DFT results

PBE gives Ti₄C₃N (Pm-3m) a formation enthalpy of -1.14 eV/atom.
MACE-MPA-0 (machine-learned potential) predicts that LaTiNO2 (Pmma) has a formation enthalpy of -2.79 eV/atom.
MACE-MPA-0 (machine-learned potential) predicts that AlAgCo (I4mm) has a formation enthalpy of -0.08 eV/atom.
MACE-MPA-0 (machine-learned potential) gives SnHfSrBaO₆ (Pmmm) a formation enthalpy of -2.93 eV/atom.
revPBE gives WTaO₄ (Cmmm) a formation enthalpy of -2.07 eV/atom.
rev-vdW-DF2 gives NbTaN₂ (P-6m2) (P-6m2-type order, 62% pairs of dissimilar atoms) (remark: doubtful: it includes the strain energy of another functional's geometry) a formation enthalpy of -1.36 eV/atom.
PBE gives TaCuAgPt (Pmmm) a formation enthalpy of 0.01 eV/atom.
MACE-MPA-0 (machine-learned potential) gives RuNi₇ (Fm-3m) a formation enthalpy of 0.08 eV/atom.
PBEsol predicts that ZnTiTeO6 (Cm) (remark: doubtful: it includes the strain energy of another functional's geometry) has a formation enthalpy of -1.74 eV/atom.
PBE predicts that Fe₆Ta₇B₈ (P6/m) has a formation enthalpy of -0.64 eV/atom.
SevenNet-0 (machine-learned potential) predicts that Ni₂Al₃ (P4/mmm) has a formation enthalpy of -0.54 eV/atom. In the lab, Ni2Al3 (hexagonal, P-3m1) shows a formation enthalpy of -0.5854 eV/atom (298 K).
r²SCAN gives AlGa₃AsSb₃ (P3m1) (remark: doubtful: it includes the strain energy of another functional's geometry) a formation enthalpy of -0.26 eV/atom.
PBEsol gives SnSiO₄ (P6₃) (remark: doubtful) a formation enthalpy of -2.09 eV/atom.
PET-OMat-S (machine-learned potential) predicts that Ni₃Fe₁₃ (P4/mmm) has a formation enthalpy of 0.02 eV/atom.
LDA gives ZrSiC₂ (P3m1) (remark: doubtful: it includes the strain energy of another functional's geometry) a formation enthalpy of -0.02 eV/atom.
MACE-MPA-0+D3(BJ) (machine-learned potential) predicts that TiSi3O8 (Immm) has a formation enthalpy of -2.94 eV/atom.
MACE-MPA-0 (machine-learned potential) predicts that In4PAs3 (Pmm2) has a formation enthalpy of -0.24 eV/atom.
SevenNet-0 (machine-learned potential) gives Ga₄InP₃Sb₂ (Cm) a formation enthalpy of -0.23 eV/atom.
PBEsol gives AgMnP (P-62m) a formation enthalpy of 0.18 eV/atom.
PBEsol gives β-Sn₂Hg₃K₂S₈ a formation enthalpy of -0.55 eV/atom.
rev-vdW-DF2 gives Hf₂CSi (Pmmn) (remark: doubtful: it includes the strain energy of another functional's geometry) a formation enthalpy of -0.69 eV/atom.
PBEsol predicts that AlIn₂Sb₃ (I-4m2) has a formation enthalpy of -0.08 eV/atom.
PBE gives K5BaCrAs4 (Cc) a formation enthalpy of -0.48 eV/atom.
PET-OMat-S (machine-learned potential) predicts that Cd₄S₂SeTe (P3m1) has a formation enthalpy of -0.57 eV/atom.